First-principles data

Task: estimate the one-shot HSE06 on r2SCAN+rVV10 orbitals and geometries result for an unsupported 6-cation-layer (001) slab cleaved from ferroelectric o-Hf₀.₅Zr₀.₅O₂ (Pca21) (polar along c, alternating Hf/Zr cation planes, 26 Å² surface cell with 1 H₂O added per face, faces named after the polarization direction as cut) (remark: the same calculation in r2SCAN+rVV10 missed its lab check; the film left that phase as it relaxed, and what it became depends on the search; rough, as the bare film leaves this phase).
Answer: binding energy per adsorbed H₂O relative to the pristine film (negative for favorable binding) -1.576 eV

Q: What does hybrid DFT (HSE06) give for Sn on Mo's site in free-standing monolayer 2H-MoS2 (remark: such values missed their lab check)?
A: The (+/0) defect level above the top of the valence band is 0.39 eV, the (+/0) defect level below the bottom of the conduction band is 1.83 eV, the vacuum-aligned ε(+1/0) is -5.99 eV, the (0/−) defect level above the top of the valence band is 1.25 eV, the (0/−) defect level below the bottom of the conduction band is 0.97 eV and the vacuum-aligned ε(0/-1) is -5.12 eV.

Task: estimate the DFT (r2SCAN) result for an O atom (bonded to 1 In, 1 Ga and 1 Zn; 3.41 Å from the defect) at interstitial H (charge -1; as a hydroxyl; nearest metals Ga at 2.3 Å, Zn at 2.6 Å, In at 2.8 Å, In at 2.8 Å and Zn at 2.9 Å) in a-InGaZnO₄ (low density, 5.53 g/cc) (remark: such values missed their lab check; a learned potential made the glass; it may ionize in a larger cell; metals trap two of the electrons, and in HSE06 such forms are almost never as stable as charge +1; includes a lasting rearrangement of the glass).
Answer: nuclear quadrupole coupling constant C_Q of ¹⁷O 5.99 MHz and EFG tensor asymmetry 0.56

Q: What does transition-state theory on optB88-vdW//r2SCAN+rVV10 give for the reaction O-H* + Ru(acac)3 → O-Ru(acac)2* + Hacac (Ru(acac)3 = tris(acetylacetonato)ruthenium) at a full inhibitor layer of (dimethylamino)trimethylsilane (bound by SiMe3(NMe2) + H* → SiC3H9* + C2H7N; 2.8 per nm²) on amorphous SiO₂ with 4.1 OH per 100 Å² of surface (A = 1.45 nm², P = 10 Pa) (remark: not checked against measurements; crowded by its periodic images; from a constrained structure, not a true saddle; one patch of a glass that a learned potential made; the slab has a lower form; with estimated vibrations)?
A: The activation energy of the reaction from the adsorbed state, from the local Arrhenius slope at 250 °C is 3.83 eV and the lg(k/s⁻¹) for the reaction starting from the adsorbed state, 250 °C is -26.4.

Q: What does PBEsol ΔSCF on r2SCAN+rVV10 geometries give for a surface O atom (bonded to 2 Al, and to Al of the adsorbate; accepting an H bond from O; 0.1 Å above the adsorbate-free surface's top heavy atom) beside the adsorbed product of the step O-AlEt2* + H2O → O-AlEt(OH)* + C2H6 (earlier: AlEt3 monomer binds at O-H and loses Et as C2H6) on hydroxylated α-Al₂O₃(0001) (15.3 bridging OH/nm²) (surface coverage 0.73 nm⁻²) (remark: its lab check passed, but had no case like this; the product may have lower forms)?
A: The O 1s core-electron binding energy (CEBE) from the adsorbate-free substrate's vacuum level on a scale anchored to one measured line is 534.24 eV and the ΔBE(O 1s) vs. the substrate peak is -0.10 eV.

Task: estimate the HSE06 on r2SCAN geometries result for a Zn atom (bonded to 4 O at 1.93 to 2.09 Å) in amorphous In-Zn oxide (In:Zn = 2:1) (defect-free, quenched sample 1) (remark: such values missed their lab check; a learned potential made the glass).
Answer: C_Q(⁶⁷Zn) -22.4 MHz

Task: estimate the optB88-vdW//rev-vdW-DF2 result for the reaction ScCp2Cl* + H* → ScCp2* + HCl* on Al/Sc-terminated Al3Sc(111) (remark: the same calculation in rev-vdW-DF2 missed its lab check; probably too high; no saddle, and the path may rise further).
Answer: peak energy of the proposed reaction pathway with respect to the separately adsorbed reactants 2.14 eV

Q: What does harmonic transition-state theory on optB88-vdW//rev-vdW-DF2 give for the reaction SiI* → I* + Si* on Si-terminated NiSi2(111) (remark: the same calculation in rev-vdW-DF2 missed its lab check on barriers; the saddle is mainly another motion than the bond's breaking)?
A: The log10 of the forward rate coefficient in s⁻¹ at 200 °C is 9.2, the log10 of the forward rate coefficient in s⁻¹ at 300 °C is 9.8, the log10 of the forward rate coefficient in s⁻¹ at 400 °C is 10.2 and the lg(k_rev/s⁻¹) at 300 °C, site-normalised, unit coverages is 6.0.

Q: What does ωB97X-D3(BJ) give for the transition state of the gas-phase oxidative addition MoCp(CO)(NO) + HCl → MoHCpCl(CO)(NO) (singlet path)?
A: The modulus of the imaginary frequency ω‡ is 483 cm-1 and the net Hirshfeld charge on the first reactant moiety is -0.15 e.

Q: What does transition-state theory on RPBE//r2SCAN+rVV10 give for the reaction O-H* + O-GaMe2* → (O)2GaMe* + CH4 (later ligand exchange; following O-H* + GaMe3 → O-GaMe2* + CH4; the grafted Ga is bonded to one O and one OH of the surface) on hydroxylated β-Ga₂O₃ substrate, (010) face, OH site density 5.8 nm^-2 (terminal) and 5.8 nm^-2 (bridging) (surface cell area 1.37 nm²) (remark: r2SCAN+rVV10 missed its lab check on barriers)?
A: The base-10 logarithm of the barrier-crossing rate constant in s⁻¹ at 100 °C is 6.3, the base-10 logarithm of the barrier-crossing rate constant in s⁻¹ at 200 °C is 7.8, the base-10 logarithm of the barrier-crossing rate constant in s⁻¹ at 300 °C is 8.8 and the base-10 logarithm of the barrier-crossing rate constant in s⁻¹ at 400 °C is 9.6.

Q: What does CCSD(T)//ωB97X-D3(BJ) give for the gas-phase dissociative ionization e⁻ + Ir(C4H6) → Ir + 1,3-C4H6⁺ + 2 e⁻ (ligand: butadiene) (remark: not checked against measurements; some of this molecule's thresholds have a large triples correction; includes a large, rough spin-orbit shift)?
A: The 0 K thermochemical limit for the reaction is 11.31 eV.

Task: estimate the DFT (r2SCAN) result for an In atom (bonded to 5 O; 3.75 Å from the defect) at an O vacancy holding one H (charge -1; as H on metal; the missing O was bonded to 3 In and 1 Ga; nearest metals In at 2.0 Å, Ga at 2.1 Å, In at 2.5 Å, In at 3.3 Å and In at 3.6 Å) in a-InGaO (In:Ga = 3:1) (remark: such values missed their lab check, which had only other elements; a learned potential made the glass; it may ionize in a larger cell; metals trap two of the electrons, and in HSE06 such forms are almost never as stable as charge +1; includes a lasting rearrangement of the glass).
Answer: ¹¹⁵In NQCC (C_Q) 90 MHz and EFG tensor asymmetry 0.24

Q: What does hybrid DFT (HSE06) give for a complex of the Sn vacancy and the H interstitial in cassiterite (tin(IV) oxide) (charge -2, spin 1/2, about C1 symmetry, nucleus: Sn with 6 O at 2.05 to 2.08 Å, 4.0 Å from the atom with the most spin) (remark: the isotropic part lacks core polarization)?
A: The ¹¹⁹Sn isotropic hyperfine parameter is 18.9 MHz and the axial component b of the tin-119 hyperfine tensor (A∥ = A_iso + 2b) is -0.34 MHz.

Q: What does LAK on r2SCAN geometries give for heavily doped β-Ga₂O₃ (C2/m) in which Ge occupies 2.5% of the Ga positions (N_Ge = 9.5×10²⁰ cm⁻³) (neutral dopant in a periodic supercell, site coordinated by 4 O, undoped r2SCAN lattice parameters, C_s site symmetry, without SOC) (remark: the same calculation in HSE06 missed its lab check; another form is close in energy, and other methods may prefer it)?
A: The Burstein–Moss shift of the undoped host at the same electron concentration in the rigid-band approximation is 1.027 eV, the rigid-band conductivity effective mass of the pure host at the same free-electron density is 0.427 m_0 and the unscreened plasma energy of the undoped host in the rigid-band approximation at the same electron concentration is 1.75 eV.

Q: What does ωB97M-V//ωB97X-D3(BJ) give for the prereaction complex for the ligand exchange Rh(CH₂CHCH₂)₃(g) + Al(CH₃)₂Cl(g) → Rh(CH₂CHCH₂)₂Cl(g) + Al(CH₂CHCH₂)(CH₃)₂(g) (calculated as a singlet) (remark: not checked against measurements)?
A: The enthalpy minus the summed enthalpies of the isolated reactants, all at 298 K is -56.3 kJ mol⁻¹.

Q: What does DFT (LDA) give for wurtzite AlN co-doped with Be (16.7% of cation sites) and Ti (16.7% of cation sites) (0 GPa, Al₃₂Be₈Ti₈N₄₈ quasirandom supercell, single configuration, one polar domain) (remark: not checked against measurements)?
A: The e33 is 2.70 C/m2, the e31 is -0.60 C/m2, the e15 is -0.17 C/m2 and the thin-film piezoelectric stress constant e31,f (clamped) is -2.06 C/m2.

Task: estimate the r2SCAN on r2SCAN+rVV10 geometries result for an unsupported 6-cation-layer (001) slab cleaved from ferroelectric o-ZrO₂ (Pca21) ([001] polar axis, F⁻ ions added on the positive face and oxygen replaced with fluorine on the negative, 2 per face per 27 Å², face polarity from the unrelaxed cut) (remark: not checked against measurements; the film left that phase as it relaxed, and what it became depends on the search; rough, as the bare film leaves this phase).
Answer: energy change relative to the clean slab per surface charge pair added, with HF uptake and H₂O release (negative if favourable) -3.106 eV

Task: estimate the harmonic transition-state theory on optB88-vdW//rev-vdW-DF2 result for transfer of one H atom from adsorbed cyclo[CH₂CH₂CH₂CHCH] to the surface, giving cyclo[CH₂CH₂CHCHCH]*, on the aluminum-terminated (110) facet of Al₃Ti (remark: the same calculation in rev-vdW-DF2 missed its lab check on barriers; a lower minimum than the products' lies just after the saddle).
Answer: lg(k_rev/s⁻¹) at 300 °C, site-normalised, unit coverages 5.5

Q: What does optB88-vdW on rev-vdW-DF2 geometries give for an ordered monolayer of the thiol C12H23F3S (R-SH → RS* + ½ H2, R = 12,12,12-trifluorododecyl) on bare Mo(110) (4.77 molecules per nm², 1 per cell) (remark: this kind of calculation missed its lab check; such changes were mostly too negative; noisy by about 0.05 eV)?
A: The change in work function after coating (Δφ) is -0.75 eV.

Q: What does r2SCAN on r2SCAN+rVV10 geometries give for a C atom (in CH3Al; bonded to 3 H and Al) of reacted AlHMe2 (split into CH4Al (on Si) and CH3 (on Si)) on Si(100)-p(2×2) (clean, buckled dimers) (surface coverage 0.85 nm⁻²) (remark: other products may be lower)?
A: The ground-state Bader charge of C is -0.68 e, the Bader charge of C with the core hole (hole charge included) is -1.40 e and the increase in the adsorbate's Bader electron population with the core hole (an overestimate of the charge transfer) is 0.45.

Task: estimate the rev-vdW-DF2//r2SCAN+rVV10 result for the reaction HfI4 → HfI3* + I* at a full inhibitor layer of pyridine (bound by pyridine → C5H4N* + ½ H2; 4.7 per nm²) on bare W(110) surface (1.48 nm² surface unit cell) (remark: not checked against measurements; from a constrained structure, not a true saddle; the inhibitors move aside, over an unknown barrier).
Answer: ΔE_TS (vs. separated reactants) 0.31 eV, ΔE‡ (from the adsorbed state) 0.74 eV and increase in TS energy caused by the inhibitor, relative to the uninhibited surface, each at its best site 5.01 eV

Q: What does DFT (LDA) give for TiO₂ (rutile) (stress-free, space group P42/mnm, the ideal rutile cell's axes a ≤ b) (remark: this method missed its lab check)?
A: The length of lattice vector a is 4.552 angstrom, the b lattice parameter is 4.552 angstrom, the c is 2.919 angstrom and the volume per f.u. is 30.24 Å³.

Q: What does RPBE on r2SCAN+rVV10 geometries give for a tetragonal BaTiO₃(001) thin film (space group P4mm) with platinum (001) top and bottom electrodes shorted together (17 cation planes thick, ending in BaO, fcc Pt strained to fit the film, abrupt single-domain model) (remark: the same calculation in r2SCAN+rVV10 missed its lab check; includes any change in the interface's bonding)?
A: The Δφ_Bn on switching P from pointing toward the electrode to pointing away from it is -0.40 eV.

Task: estimate the PBEsol on r2SCAN geometries result for vacancy-assisted Ag migration in cubic ruthenium monoaluminide [Pm3̄m, No. 221] (replacing ruthenium, with a ruthenium-site vacancy as its partner) (remark: the same calculation in r2SCAN missed its lab check; an upper bound).
Answer: Q at fixed vacancy concentration 2.31 eV